amorphous InGaZnO4 cooled from the melt at 270 K/ps, In atom (bonded to 6 O; 3.86 Å from the defect) at interstitial H (charge -1; as H on metal; nearest metals Zn at 1.6 Å, In at 2.1 Å, Ga at 2.3 Å, Ga at 2.9 Å and Ga at 3.0 Å) by HSE06 on r²SCAN geometries (remark: such values missed their lab check, which had only other elements; a learned potential made the glass; usually not the lowest form at this charge) -> quadrupole coupling C_Q of ¹¹⁵In -309 MHz